DFT results

With r2SCAN meta-GGA, we obtain for PtY$_{2}$Ge in Amm2 an atomic volume of 22.7 A^3/atom. With r2SCAN meta-GGA, we obtain for AuRuTa$_{2}$ in Fm-3m an atomic volume of 16.9 A^3/atom. With r²SCAN+rVV10, we obtain for Sr3MgAs6O18I2 in P3 a calculated density of 4.51 g/cm3, an energy relative to the most stable decomposition products of 56 meV/atom and a cohesion energy of 4.57 eV/atom. With r2SCAN meta-GGA, we obtain for Hf$_{2}$CoLaN$_{4}$ in Pmma (remark: the magnetic order is undecided) a largest atom-resolved magnetic moment of 0.39 μB, a μ_0M_s of 0.04 T, a Fermi-level spin polarization magnitude of 60 % and an E(lowest non-FM order) − E(FM) of 0.0 meV per magnetic atom.